{"compound": "NaGaS2 (sodium gallium sulfide)", "space_group": "#122", "system": "on the lattice of AgGaS2", "method": "r2SCAN", "wavenumber of the lowest-lying optical phonon at the Brillouin zone centre (negative if imaginary) [cm-1]": 58.48, "direction-averaged optical dielectric constant": 4.227, "direction-averaged n(0)": 2.056, "birefringence Δn (n_e − n_o)": 0.102}
{"compound": "Li3Tl", "space_group": "Fm-3m", "method": "rVV10", "wavenumber of the lowest-lying optical phonon at the Brillouin zone centre (negative if imaginary) [cm-1]": 177.3}